First-principles data

[GGA-PBEsol] W2Co6AlCu3 in I4mm, no. 107: mixing energy relative to WCo3Al2 and WCo3Cu2 in the P4/mmm structure = 1.871 meV atom⁻¹, Poisson's ratio νH in the Hill approximation = 0.308, polycrystalline longitudinal sound velocity = 5.591 km/s, speed of sound (shear waves, polycrystal) = 2.944 km/s, ΘD (elastic) = 433.0 K